Computed values

At the MACE-MPA-0 (machine-learned potential) level, ZnCaBaN<sub>2</sub> (Cmcm, #63) (remark: doubtful: the cell and its end members may not have kept one structure) shows an E<sub>mix</sub> (ref. Ca<sub>2</sub>ZnN<sub>2</sub> and Ba<sub>2</sub>ZnN<sub>2</sub>, both I4/mmm) of 89.60 meV atom⁻¹.